Computed values

According to HSE, the Si–Zr complex (Si_Al–Zr_Al) in sapphire (alumina) (charge +1, spin 1/2, about C1 symmetry, nucleus: Al with 6 O at 1.84 to 1.98 Å, 3.66 Å from the atom with the most spin) (remark: this charge is never the stable one; the sign means little, as η is near 1) has a ²⁷Al nuclear quadrupole coupling constant (NQCC) of -2.60 MHz and an electric field gradient asymmetry parameter of 0.92. At the DD-PBE0 on HSE06 geometries level, Mg on Al's site next to Y on Al's site in wurtzite AlN [P63mc] (charge +1, spin 1, about C1 symmetry, nucleus: Al with 4 N at 1.86 to 1.94 Å, 4.69 Å from the atom with the most spin) shows a ²⁷Al nuclear quadrupole coupling constant (NQCC) of 9.35 MHz and a Voronoi atomic spin population ρ of -0.001 electrons.